Simulation summary

crystal; space group; theory; minimum first-shell coordination distance d_min of O [Å]; largest O–ligand distance in the first coordination shell [Å]
Zn2As2O7; C2/m; DFT (PBE); 1.709; 1.746
Ag2GeO2; C2/c; DFT (PBEsol); 1.921; 2.202
MgZnO2; C2/m; DFT (PBEsol); 2.092; 2.145
Ta2SbVO10; Pm; DFT-LDA; 1.757; 2.165
Hf2S3O; P21; DFT (PBE); 2.104; 2.110
beta-Li2SO4; P21/c; DFT (PBE); 1.489; 1.495
NaLi3Ta2Nb2O12; Cm; DFT (PBE); 1.783; 2.482
potassium tungstate (K2WO4); C2/m; DFT (PBEsol); 1.792; 1.795